DFT results

When Al at the Sn position (Al_Sn) in MgLaSn (P63/mmc) (1 in every 12 substituted) is calculated with r2SCAN, the average DOS within approximately ±0.4 eV of the Fermi level is 0.311 states/eV per atom.
When Bi at the Sn position (Bi_Sn) in Ruddlesden–Popper Ba3Sn2O7 (1 in every 4 substituted) is calculated with PBEsol (remark: doubtful), the M_tot per cell is 0.375 Bohr magnetons and the maximum spin magnetic moment on a single atom is 0.069 Bohr magnetons.
We ran r2SCAN on B11 TiAu (P4/nmm) and found that its unit cell dimension a is 3.326 Å and its c-axis length is 6.086 Å. In experiments on it, a = 3.33 Å (TiCu type (B11), room-temperature phase).
We ran HISS on V2CrMn (Fm-3m) and found that its calculated band gap is 0.0 eV.
We ran HLE17 on Ca2Ir3Si (R-3m) and found that its average DOS within approximately ±0.4 eV of the Fermi level is 0.471 states/eV per atom.
When Cd3Zn2Se2Te3 (R3m) is calculated with r2SCAN, the conduction-band effective mass is 0.10 m_0.
When Ta substituting for Cr in rock-salt CrN (Fm-3m) (1 in 16) is calculated with PBEsol (remark: not the ground state), the unit cell dimension a is 4.093 Å, the ⟨d⟩ from the doped site to its 6 NNs is 2.099 Å and the relative variation of the volume per atom is 2.671 %.
We ran PBEsol on Se substituting for S (site 2 of 3) in Sc5GeS5 (C2/m) (1 in 20) and found that its substitution energy E_sub is 0.6 eV.